Simulation summary

At the optB88-vdW//rev-vdW-DF2 level, CH3* on F-precovered Ir(211), 12.8 F nm⁻² (A = 1.09 nm²) (remark: the same calculation in rev-vdW-DF2 missed its lab check on clean surfaces; the layer rearranges into a higher form than its reference, and a lower one may exist) shows a chemisorption or physisorption energy (negative if bound) of -1.94 eV and an adsorption energy penalty vs. the clean surface (positive = weaker binding) of 0.66 eV.
At the DD-r2SCAN level, a nearest-neighbor O_{As}–Si_{Al} pair in zinc-blende aluminium arsenide (space group F-43m) (lowest-energy configuration for each charge state) (remark: not checked against measurements) shows a lowest principal value of the force dipole tensor at defect charge q = 0 (positive when it dilates the crystal) of -19.4 eV, a second-largest principal component of the elastic dipole tensor for charge state 0 (positive if the defect expands the lattice) of -19.4 eV and a highest principal component of the elastic dipole tensor, P_max (charge state 0, positive for expansion of the host) of 0.1 eV.